Calculated properties

Crystal	Symmetry	System	Functional	Remark	Result
antiferrodistortive TiSrO₃	-	Tc on the Ti site, total magnetic moment 1 μB for q = +2 and 2 μB for q = +1	DFT-r2SCAN	depends on the cell's size; may include a distortion of the host itself; such energies were too low in their lab check	vertical transition energy for radiative electron capture, initial charge state +2 0.50 eV; vertical absorption energy for exciting an electron from the defect at charge +1 to the conduction band 2.02 eV; vertical luminescence energy for valence-band hole capture, initial defect charge +1 0.29 eV; vertical photoionisation energy for hole release from charge state +2 1.81 eV
hydroxylated α-cristobalite SiO₂(101) with 4.9 single silanols per nm²	-	reaction O-Co(iPr-amd)* + HCOOH → O-Co(O2CH)* + HiPr-amd (co-reactant's ligand exchange; following O-H* + Co(iPr-amd)2 → O-Co(iPr-amd)* + HiPr-amd; the grafted Co is bonded to one O and one OH of the surface; iPr-amd = N,N'-diisopropylacetamidinato), 1.63 nm² surface cell	transition-state theory on ωB97M-V//r2SCAN+rVV10	r2SCAN+rVV10 missed its lab check on barriers; a lower path may exist; the products lie above the transition state; the reference surface isn't in its lowest form; the reference surface relaxed to a lower form	lg(k/s⁻¹), adsorbed state → TS, at 100 °C 11.6; lg(k/s⁻¹), adsorbed state → TS, at 200 °C 11.9; lg(k/s⁻¹), adsorbed state → TS, at 300 °C 12.1
non-crystalline In–Ga–Zn oxide with [In]:[Ga]:[Zn] = 3:2:1	-	O atom (bonded to 2 In, 1 Ga and 1 Zn at 1.82 to 2.52 Å), undefected host, quenched structure no. 7	DFT-r2SCAN	such values missed their lab check; a learned potential made the glass	C_Q(¹⁷O) -3.01 MHz; EFG tensor asymmetry 0.89
tetragonal NbAs	#109	freestanding 2.95-nm-thick (001)-oriented thin film, thickness: 20 atomic layers, termination: asymmetric (Nb on top), adsorbate: F (ordered, top side only), coverage: 8.3 atoms/nm²	RPBE on rescaled r2SCAN geometries	not checked against measurements	adsorption energy per F atom relative to ½ F₂ (negative = bound, no ZPE) -4.22 eV
reaction of adsorbed MoO₂Br₂ with adsorbed B to give adsorbed MoO₂Br and adsorbed BBr on Mo(321) pre-covered with 16.2 B atoms per nm²	-	surface cell area 1.11 nm²	rev-vdW-DF2	this method missed its lab check on clean surfaces' barriers; the search may have missed a lower arrangement of the layer	transition-state destabilization relative to the clean surface, both energies referenced to the gas (positive = less stable) 2.83 eV
amorphous In-Ga oxide (In:Ga = 3:1)	-	O atom (bonded to 3 In and 1 Ga; to 4 In without the defect; 3.07 Å from the defect) at interstitial H (charge -1; as a hydroxyl; nearest metals In at 2.5 Å, In at 2.5 Å, In at 2.6 Å, In at 2.8 Å and In at 3.2 Å)	DFT-r2SCAN	not checked against measurements; a learned potential made the glass; metals trap two of the electrons, and in HSE06 such forms are almost never as stable as charge +1; includes a lasting rearrangement of the glass; without the cell's charged background, about 0.2 eV higher per unit of positive charge; with the core hole its sign may differ	initial-state O 1s core-level shift (CLS) from the mean O binding energy in the defect-free film 0.03 eV; O 1s BE shift (initial state only, same atom, defective minus pristine) -0.33 eV
gaseous AuCl(PF3)	-	name: chloro(trifluorophosphine)gold	binary-encounter-Bethe (BEB) theory on G0W0 levels//ωB97X-D3(BJ)	not checked against measurements	electron-impact ionization rate constant (Maxwellian EEDF, Te = 2 eV) 3.1e-16 m³/s; electron-impact ionization rate constant (Maxwellian EEDF, Te = 3 eV) 2.7e-15 m³/s; electron-impact ionization rate constant (Maxwellian EEDF, Te = 5 eV) 1.8e-14 m³/s; electron-impact ionization rate constant (Maxwellian EEDF, Te = 10 eV) 9.6e-14 m³/s
CH₃C(O)O* → CH₂C(O)O* + H* on Ir(100)	-	-	rev-vdW-DF2	-	d(C–H) at the transition state for the bond being cleaved 1.33 Å; transition-state imaginary-mode wavenumber with immobile slab atoms, sign dropped 381 1/cm; Q_ads^TS (Bader, net) -0.62 e; ZPE correction to Ea,fwd -0.15 eV
ZnF₂ (110)	-	reaction Zn* + 2 F* + DME(g) → Zn vacancy + ZnF2(DME)(g) (DME = 1,2-dimethoxyethane) at a top Zn atom (originally bonded to 5 F), 1.65 nm² surface cell	rev-vdW-DF2//r2SCAN+rVV10	not checked against measurements	overall reaction energy, normalised to the number of atoms removed 2.15 eV
amorphous In-Zn oxide (In:Zn = 1:3)	-	O atom (bonded to 2 In and 3 Zn; to 1 In and 3 Zn without the defect; 3.27 Å from the defect) at an O vacancy (charge +2; the missing O was bonded to 1 In and 2 Zn; nearest metals Zn at 2.2 Å, In at 2.2 Å, Zn at 2.2 Å, Zn at 2.5 Å and Zn at 2.8 Å)	DFT-r2SCAN	such values missed their lab check; a learned potential made the glass; the sign means little, as η is near 1	C_Q(¹⁷O) -2.16 MHz; EFG tensor asymmetry 0.90
TiO₂(001) (anatase, hydroxylated, terminal OH at 4.7 nm⁻²)	-	F atom (bonded to Cl) of intact adsorbed ClF3, adsorbed at an areal density of 0.78/nm²	PBEsol ΔSCF on r2SCAN+rVV10 geometries	not checked against measurements; the real surface's full reconstruction is left out; partly dissociated, with a bond stretched by over 18%; less sure, as electrons probably drifted into a level that the hole pulls down	F 1s binding energy shift with respect to the mean F bonded to Cl in the free ClF₃ molecule (3 atoms) -3.64 eV
amorphous Ga-Zn oxide (Ga:Zn = 1:5)	-	O atom (bonded to 1 Ga and 2 Zn; 3.18 Å from the defect) at an O vacancy holding one H (charge +1; as H on metal; the missing O was bonded to 4 Zn; nearest metals Zn at 1.9 Å, Zn at 2.0 Å, Zn at 2.0 Å, Zn at 2.4 Å and Zn at 3.1 Å)	HSE06 on r2SCAN geometries	such values missed their lab check; a learned potential made the glass	C_Q(¹⁷O) 4.89 MHz
gas-phase dissociative ionization e⁻ + Zr(NMe2)3(SMe) → Zr(NMe2)2(SMe)⁺ + NMe2 + 2 e⁻	-	-	PBE0-D3(BJ)//ωB97X-D3(BJ)	not checked against measurements	thermochemical reaction threshold ΔE(0 K) 9.22 eV
amorphous Ga-Zn-O with Ga:Zn = 1:2	-	O atom (bonded to 1 Ga and 3 Zn; 3.37 Å from the defect) at an O vacancy holding one H (charge +1; as H on metal; the missing O was bonded to 2 Ga and 1 Zn; nearest metals Zn at 1.9 Å, Ga at 2.0 Å, Ga at 2.4 Å, Zn at 3.2 Å and Ga at 3.3 Å)	DFT-r2SCAN	such values missed their lab check; a learned potential made the glass	C_Q(¹⁷O) 1.99 MHz; EFG tensor asymmetry 0.66
cubic Ni₃Si	#221	He at a vacancy trap on the Ni sublattice, 8 Ni and 4 Si around the helium atom	DFT-r2SCAN	rough, from a coarse k-mesh	trace of the relaxation volume tensor 0.9 Å3
vapor-phase ligand-exchange reaction of Nb(N(CH₃)₂)5 with SiH₂Cl₂ to Nb(N(CH₃)₂)4Cl + SiH₂ClN(CH₃)₂	-	-	ωB97X-D3(BJ)	-	entropy of reaction at 298 K and 1 bar 46.8 J/(mol K); ZPE correction to ΔH_rxn -0.1 kJ mol⁻¹
an O vacancy with added N near the interface of amorphous HfO2 on amorphous In3GaZn2O8	-	2.9 Å into the amorphous In3GaZn2O8 from interface 1	HISS	one site in one model; includes a wider rearrangement of the stack; its depth differs with its charge; the same calculation in HSE06 missed its lab check	E(+4/+3) − EV, with EV of amorphous In₃GaZn₂O₈ 1.69 eV
non-crystalline In–Ga–Zn oxide with [In]:[Ga]:[Zn] = 5:1:6	-	O atom (bonded to 4 In; 3.71 Å from the defect) at an O vacancy with one H 3.2 Å away (charge -1; as H on metal; the missing O was bonded to 1 In, 1 Ga and 1 Zn; the metals nearest to the vacant site are In at 1.7 Å, In at 2.0 Å, In at 2.3 Å, Zn at 2.3 Å and Zn at 3.7 Å)	DFT-r2SCAN	not checked against measurements; a learned potential made the glass; the structure isn't a minimum in HSE06; metals trap two of the electrons, and in HSE06 such forms are almost never as stable as charge +1; without the cell's charged background, about 0.2 eV higher per unit of positive charge; with the core hole its sign may differ	initial-state O 1s core-level shift (CLS) from the mean O binding energy in the defect-free film 0.47 eV; O 1s BE shift (initial state only, same atom, defective minus pristine) -0.17 eV
attack of HF(aq) that breaks the Si–N bond of SiF₃-N(SiH₃)₂ (a cluster representing silicon nitride)	-	no extra explicit H2O, [etchant] = 1 M, associative mechanism	ωB97M-V/C-PCM//B3LYP-D4	this method missed its lab check; ωB97M-V's Si-N barriers are far below those from measured etch rates	Gibbs free energy of activation ΔG‡ at 25 °C for the greatest climb from the reactants or any previously reached minimum 99.4 kJ mol⁻¹; log10 of the per-bond transition state theory rate in s⁻¹ at 25 °C in 1 M etchant -4.6
hydroxylated bixbyite Y2O3(111), with 3.1 bridging OH per nm², after replacing 3.1 OH per nm² by Br	-	1.94 nm² cell	RPBE//r2SCAN+rVV10	-	surface-modification-induced change in vacuum level relative to the electrostatic potential at the slab center 1.81 eV
bare α-Al2O3(0001)	-	band of the symmetric Si-C stretch of CH3 bonded to Si (mixed with the Al-O stretch of O bonded to three Al and Si; one mode per cell) at the reacting site after the step SiMe3Cl → SiMe3* + Cl*, 1.4 nm² cell	r2SCAN+rVV10	not checked against measurements; other bonds also changed, which the equation doesn't show; the product may have lower forms; less sure, as it couples to atoms that were held	infrared band strength per cell for out-of-plane polarisation 4.0 km/mol
AlMe2(OiPr) adsorbed on bare β-Si3N4(0001)	-	molecular adsorbate, areal density 0.67 nm⁻²	HSE06-D3//r2SCAN+rVV10	not checked against measurements; counts from the monomer, though the vapour can be largely dimers; the surface is metastable, as it has a lower form; at best metastable, as a reacted form is lower in r2SCAN+rVV10	adsorption energy (negative if bound) -5.62 eV
Pd at the coincidence-site interface joining Cu(001) to TiN(001)	-	1 solute per 0.83 nm², 13:9 surface unit cell match, twist angle 33.7°, TiN strain 1.5% and 1.5%	RPBE	not checked against measurements; an idealized interface, with no sites tried inside the TiN	minimum segregation energy over all sites, relative to a substitutional site in bulk Cu (negative if bound) -0.32 eV
Zn_Hf near the a-HfO₂/a-InGaZn₄O₇ interface	-	distance to interface 2 = 1.0 Å, in a-HfO₂, O coordination number 7	DFT-HSE06	one site in one model	net spin moment, q = -2 0.00 μ_B; shortest bond length of the Zn atom, to O, charge state -2 2.012 Å; IAO charge on the zinc atom (q = -2) 1.51 e
amorphous Ga-Zn-O with Ga:Zn = 1:1	-	O atom (neighbours Ga at 1.84 Å (which has 4 O), Zn at 1.98 Å (4 O), Zn at 2.02 Å (3 O), Zn at 2.08 Å (5 O); 3.36 Å from the defect) at an O vacancy holding one H (charge 0; as H on metal; the missing O was bonded to 1 Ga and 3 Zn; nearest metals Zn at 1.8 Å, Ga at 1.9 Å, Zn at 1.9 Å, Zn at 2.0 Å and Zn at 3.7 Å)	HSE06 on r2SCAN geometries	a learned potential made the glass; it may ionize in a larger cell; this form is never the stable one in HSE06	integrated s spin density within the atom's PAW sphere 0.006 electrons; p spin population ρp inside the atom's PAW sphere 0.034 electrons
ferroelectric orthorhombic HfO₂	-	Zr–Ti defect pair (Zr_Hf–Ti_Hf), +1 charge state, S = 1/2, symmetry close to C1	DD-PBE0 on HSE06 geometries	a lower, rearranged state exists; the electron may be partly the host's own	summed spin population Σρ(Hf) -0.02 electrons; summed spin population Σρ(O) 1.05 electrons; summed spin population Σρ(Ti) -0.04 electrons; summed spin population Σρ(Zr) 0.00 electrons
SiBr₃CH₃ on the Si-terminated (110) surface of Mo₅Si₃	-	-	rev-vdW-DF2	this method missed its lab check on binding energies; an adsorbed state has a lower form, perhaps behind a barrier	free energy of adsorption with harmonic vibrational contributions at 200 °C and 10 Pa 0.81 eV; free energy of adsorption with harmonic vibrational contributions at 300 °C and 10 Pa 1.07 eV; free energy of adsorption with harmonic vibrational contributions at 400 °C and 10 Pa 1.32 eV
Si(111), with one OH on each top Si atom	-	ordered monolayer of the aminosilane C12H29NSi (O-H* + R-SiMe2(NMe2) → O-SiMe2R* + HNMe2, R = octyl), areal density 3.13 nm⁻², 2-molecule supercell	rev-vdW-DF2	this kind of calculation missed its lab check; such changes were mostly too negative; includes a rearrangement of the surface	work function shift ΔΦ on coating (vacuum-level step, excluding band bending) -0.33 eV
non-crystalline In–Ga–Zn oxide with [In]:[Ga]:[Zn] = 2:1:3	-	O atom (bonded to 2 In, 1 Ga and 1 Zn; 3.99 Å from the defect) at an O vacancy holding one H (charge +1; as H on metal; the missing O was bonded to 3 In; nearest metals In at 2.1 Å, In at 2.2 Å, In at 2.6 Å, Ga at 2.7 Å and Ga at 3.2 Å)	HSE06 on r2SCAN geometries	such values missed their lab check; a learned potential made the glass; the sign means little, as η is near 1	C_Q(¹⁷O) 1.65 MHz
CCHCHO* → CHCHC* + O* on Pt(111)	-	-	optB88-vdW//rev-vdW-DF2	the same calculation in rev-vdW-DF2 missed its lab check	reaction barrier measured from the adsorbed reactant 2.06 eV
beta-Ga₂O₃	-	Ca–Al defect pair (Ca_Ga–Al_Ga), charge 0, spin 1/2, on the Ga site with 6 O at a mean 2.00 Å and the Ga site with 6 O at a mean 2.00 Å, about C1 symmetry, nucleus: Ga with 4 O at 1.79 to 1.88 Å, 3.37 Å from the atom with the most spin	DFT-HSE06	the isotropic part lacks core polarization	gallium-69 hyperfine parameter along the principal axis of weakest coupling -5.99 MHz; intermediate-magnitude principal value of the ⁶⁹Ga hyperfine tensor -7.21 MHz; largest-magnitude principal value of the ⁶⁹Ga hyperfine tensor -7.64 MHz
hydroxylated hexagonal La₂O₃(0001) surface at a coverage of 10.0 OH nm⁻²	-	surface O atom (bonded to H and 2 La; accepting an H bond from O; 0.2 Å above the adsorbate-free surface's top heavy atom) beside the adsorbed product of the step O-Ta(NMe2)4* + H2O → O-Ta(NMe2)3(OH)* + HNMe2 (earlier: Ta(NMe2)5 binds at O-H and loses NMe2 as HNMe2), adsorbed at an areal density of 0.83/nm²	PBEsol ΔSCF on r2SCAN+rVV10 geometries	its lab check passed, but had no case like this; one of several forms of this termination; the surface is metastable, as it has a lower form; the substrate's O line converged slowly; the product may have lower forms; a little less sure, as it converged slowly	oxygen 1s core-electron binding energy shift (ΔCEBE) from the same level in the substrate 2.14 eV